{"formula": "surface reaction Al(CH3)F_ads → Al(CH3)_ads + F_ads on single-crystal Pt(111)", "xc": "rev-vdW-DF2", "transition-state Al–F bond length for the bond being broken [Å]": 3.59, "magnitude of the imaginary frequency at the transition state in the rigid-slab approximation [cm-1]": 91, "Bader charge on the adsorbate in the transition state (net) [e]": 0.85, "zero-point vibrational energy correction to the forward reaction barrier [eV]": -0.05}